Simulation summary

Crystal & Symmetry & Method & ΔHf [eV/atom] \\
\hline
intermetallic Nb₂RhPt₆ & C2/m & r2SCAN & -0.61 \\
Ca2NiIr3Si4 & P-4m2 & r2SCAN & -0.86 \\
NpO₂(SeO₃) & P2₁/m & r²SCAN+rVV10 & -2.07 \\
NiRhSb6 & C2/m & r²SCAN+rVV10 & -0.27 \\
BaPd4Ag8 & I4/mmm & r2SCAN & -0.18 \\
Li₆Fe₂O₇ (lithium iron oxide) & P-1 & r²SCAN+U & -1.90 \\
Rb3TbHo2Se6 & C2/m & r²SCAN+rVV10 & -2.04 \\
BaNi₅Sb₂ (barium nickel antimonide) & Immm & r2SCAN & -0.14 \\